Calculated properties

Compound; Symmetry; System; Method; Result
Heusler AlTiRu2; Fm-3m; (110) face; r²SCAN; vacuum work function 4.59 eV
Al4RhMg; Pmma; spin-orbit: if heavy; r²SCAN; electrical resistivity of a square nanowire 8 nm wide at 300 K (r2SCAN, with any SOC correction) 23.3 μΩ-cm